DFT results

According to PET-OMat-S (machine-learned potential), ZrIrZnIn [F-43m] (+2% uniaxial deformation along [110]) has a mean atomic volume of 17.7 Å³/atom.

According to HSE12, ScInN2 [Pmmn] has a theoretical E_g (direct) of 3.496 eV.